Within transition-state theory on ωB97M-V//r²SCAN+rVV10, the reaction Ru(tmm)(CO)3 → Ru(tmm)(CO)2* + CO (Ru(tmm)(CO)3 = tricarbonyl(trimethylenemethane)ruthenium) at a full inhibitor layer of HCOOH (bound by HCOOH + OH* → CHO2* + H2O; 4.1 per nm²) on amorphous SiO2 with 4.1 OH per nm² (1.45 nm² cell, gas at 10 Pa) (remark: not checked against measurements; an unconfirmed saddle; one patch of a glass that a learned potential made; the separated products may be too high; the slab has a lower form; with estimated vibrations) is found to have a log10(net TOF / s⁻¹) at 150 °C, without competing reactions of -14.5, a log10(net TOF / s⁻¹) at 250 °C, without competing reactions of -12.1 and a log10(net TOF / s⁻¹) at 350 °C, without competing reactions of -10.4.

Within transition-state theory on ωB97M-V//r²SCAN+rVV10, the reaction O-H* + MoO2Br2 → O-MoOBr2(OH)* on amorphous Al$_2$O$_3$ surface bearing 7.2 OH groups per nm² (in-plane cell area 1.11 nm², pressure of the gas 10 Pa) (remark: r2SCAN+rVV10 missed its lab check on sticking probabilities; includes a surface proton's move; one patch of a glass that a learned potential made; the product can fall back, so it assumes a further step that takes 1 s; the slab has a lower form; with estimated vibrations) is found to have a log10(net TOF / s⁻¹) at 150 °C, without competing reactions of -8.0, a log10(net TOF / s⁻¹) at 250 °C, without competing reactions of -6.4, a log10(net TOF / s⁻¹) at 350 °C, without competing reactions of -6.2 and a log10(net TOF / s⁻¹) at 450 °C, without competing reactions of -7.3.

Within transition-state theory on r²SCAN+rVV10, the reaction Mo(PhEt)2 → Mo(PhEt)* + PhEt* (Mo(PhEt)2 = bis(ethylbenzene)molybdenum) at a full inhibitor layer of aniline (bound by aniline → C6H6N* + ½ H2; 4.5 per nm²) on bare TiN(100) (1.78 nm² cell, gas at 10 Pa) (remark: not checked against measurements; a structure isn't fully relaxed; a surface atom is drawn up, over an unknown barrier; from a constrained structure, not a true saddle; its electronic state is in doubt; the final products' energy is unknown; with estimated vibrations) is found to have a log10(net TOF / s⁻¹) at 150 °C, without competing reactions of -57.5, a log10(net TOF / s⁻¹) at 250 °C, without competing reactions of -46.9 and a log10(net TOF / s⁻¹) at 350 °C, without competing reactions of -39.6.

Within transition-state theory on rev-vdW-DF2//r²SCAN+rVV10, the reaction Mo(PhEt)2 → C16H19Mo* + H* (by C-H scission; Mo(PhEt)2 = bis(ethylbenzene)molybdenum) at a full inhibitor layer of bis(dimethylamino)dimethylsilane (bound by SiMe2(NMe2)2 → SiC4H12N* + C2H6N*; 1.3 per nm²), less one molecule per cell, on clean W(110) (in-plane cell area 1.48 nm², pressure of the gas 10 Pa) (remark: not checked against measurements; a structure isn't fully relaxed; crowded by its periodic images; with estimated vibrations) is found to have a log10(net TOF / s⁻¹) at 150 °C, without competing reactions of 4.2, a log10(net TOF / s⁻¹) at 250 °C, without competing reactions of 4.1 and a log10(net TOF / s⁻¹) at 350 °C, without competing reactions of 4.1.

Within transition-state theory on optB88-vdW//r²SCAN+rVV10, the reaction Ru(tmm)(CO)3 → Ru(tmm)(CO)2* + CO (Ru(tmm)(CO)3 = tricarbonyl(trimethylenemethane)ruthenium) at a full inhibitor layer of (dimethylamino)trimethylsilane (bound by SiMe3(NMe2) + H* → SiC3H9* + C2H7N; 2.0 per nm²), less one molecule per cell, on β-Si$_3$N$_4$(0001) with mixed OH/NH termination (6.0 and 6.0 groups per nm², respectively) (in-plane cell area 1.50 nm², pressure of the gas 10 Pa) (remark: not checked against measurements; an unconfirmed saddle; the slab has a lower form; with estimated vibrations) is found to have a log10(net TOF / s⁻¹) at 150 °C, without competing reactions of -9.3, a log10(net TOF / s⁻¹) at 250 °C, without competing reactions of -7.5 and a log10(net TOF / s⁻¹) at 350 °C, without competing reactions of -6.3.

Within transition-state theory on r²SCAN+rVV10, the reaction [C5H14NSi]* + Ru(dmpd)2 → dmpd* + [C5H14NSi]Ru(dmpd)* (Ru(dmpd)2 = bis(2,4-dimethylpentadienyl)ruthenium) at a full inhibitor layer of (dimethylamino)trimethylsilane (bound by SiMe3(NMe2) → SiC5H14N* + ½ H2; 1.9 per nm²) on clean Ru(0001) (in-plane cell area 1.57 nm², pressure of the gas 10 Pa) (remark: not checked against measurements; from a constrained structure, not a true saddle; the final products' energy is unknown; with estimated vibrations) is found to have a log10(net TOF / s⁻¹) at 150 °C, without competing reactions of -38.1, a log10(net TOF / s⁻¹) at 250 °C, without competing reactions of -31.4 and a log10(net TOF / s⁻¹) at 350 °C, without competing reactions of -26.7.

Within transition-state theory on ωB97M-V//r²SCAN+rVV10, the reaction O-H* + Hf(NMe2)4 → O-Hf(NMe2)3* + HNMe2 (Hf(NMe2)4 = tetrakis(dimethylamido)hafnium) at a full inhibitor layer of bis(dimethylamino)dimethylsilane (bound by SiMe2(NMe2)2 + H* → SiC4H12N* + C2H7N; 1.7 per nm²), less one molecule per cell, on amorphous HfO$_2$ surface bearing 6.7 OH groups per nm² (in-plane cell area 1.19 nm², pressure of the gas 10 Pa) (remark: not checked against measurements; one patch of a glass that a learned potential made; other bonds change too; with estimated vibrations) is found to have a log10(net TOF / s⁻¹) at 150 °C, without competing reactions of 4.1, a log10(net TOF / s⁻¹) at 250 °C, without competing reactions of 4.1 and a log10(net TOF / s⁻¹) at 350 °C, without competing reactions of 4.0.

The reaction MoO2Cl2 → MoO2Cl* + Cl* at a full inhibitor layer of 3-hexyne (bound by hexyne → C6H9* + ½ H2; 2.7 per nm²) on clean Cu(111) (in-plane cell area 1.48 nm², pressure of the gas 10 Pa) was studied in transition-state theory on r²SCAN+rVV10 (remark: not checked against measurements; the product can fall back, so it assumes a further step that takes 1 s; with estimated vibrations), where its log10(net TOF / s⁻¹) at 250 °C, without competing reactions equals 1.9, its log10(net TOF / s⁻¹) at 400 °C, without competing reactions equals -1.4 and its log10(net TOF / s⁻¹) at 550 °C, without competing reactions equals -3.4.

The reaction O-H* + HfCl4 → O-HfCl3* + HCl at a full inhibitor layer of butanethiol (bound by BuSH + OH* → C4H9S* + H2O; 3.0 per nm²) on hydroxylated monoclinic ZrO2(-111), with 4.5 bridging OH per nm² (1.33 nm² cell, gas at 10 Pa) was studied in transition-state theory on rev-vdW-DF2//r²SCAN+rVV10 (remark: not checked against measurements; from a constrained structure, not a true saddle; the products lie above the transition state; with estimated vibrations), where its log10(net TOF / s⁻¹) at 150 °C, without competing reactions equals -0.1, its log10(net TOF / s⁻¹) at 250 °C, without competing reactions equals 2.4 and its log10(net TOF / s⁻¹) at 350 °C, without competing reactions equals 3.8.

The reaction [C5H14NSi]* + MoO2Cl2 → Cl* + [C5H14NSi]MoO2Cl* at a full inhibitor layer of (dimethylamino)trimethylsilane (bound by SiMe3(NMe2) → SiC5H14N* + ½ H2; 2.0 per nm²), less one molecule per cell, on clean Co(0001) (in-plane cell area 1.47 nm², pressure of the gas 10 Pa) was studied in transition-state theory on rev-vdW-DF2//r²SCAN+rVV10 (remark: not checked against measurements; other bonds change too; the product can fall back, so it assumes a further step that takes 1 s; with estimated vibrations), where its log10(net TOF / s⁻¹) at 250 °C, without competing reactions equals 0.5, its log10(net TOF / s⁻¹) at 400 °C, without competing reactions equals 0.4 and its log10(net TOF / s⁻¹) at 550 °C, without competing reactions equals 0.3.

Within transition-state theory on rev-vdW-DF2//r²SCAN+rVV10, the reaction C5H7O2* + H* → Hacac at a full inhibitor layer of acetylacetone (enol) (bound by Hacac + OH* → C5H7O2* + H2O; 2.8 per nm²) on wurtzite-type CoO(0001) surface with a bridging OH coverage of 5.7 nm⁻² (model of the native oxide of Co) (in-plane cell area 1.40 nm²) (remark: r2SCAN+rVV10 missed its lab check on layers' densities and losses; this method nearly closes the oxide's gap) is found to have a log10(net TOF / s⁻¹) at 150 °C, without competing reactions of -3.5, a log10(net TOF / s⁻¹) at 250 °C, without competing reactions of -0.3, a log10(net TOF / s⁻¹) at 350 °C, without competing reactions of 1.8 and a log10(net TOF / s⁻¹) at 450 °C, without competing reactions of 3.4.

The reaction Si-H* + MoO2Br2 → Si-(MoO2Br2·H)* on H-capped silicon (100)-(2×1) surface, one H on each atom of the dimers (in-plane cell area 1.18 nm², pressure of the gas 10 Pa) was studied in transition-state theory on optB88-vdW//r²SCAN+rVV10 (remark: r2SCAN+rVV10 missed its lab check on sticking probabilities; the product can fall back, so it assumes a further step that takes 1 s; with estimated vibrations), where its log10(net TOF / s⁻¹) at 150 °C, without competing reactions equals -6.1, its log10(net TOF / s⁻¹) at 250 °C, without competing reactions equals -7.6, its log10(net TOF / s⁻¹) at 350 °C, without competing reactions equals -8.6 and its log10(net TOF / s⁻¹) at 450 °C, without competing reactions equals -9.3.